Simulation summary

YRu2Si in Cmcm
functional: r2SCAN
volume: 18 Å³ per atom

CsPr(CO3)2 in P-1
functional: HSE06
remark: 4f levels left out
calculated least direct gap: 6.56 eV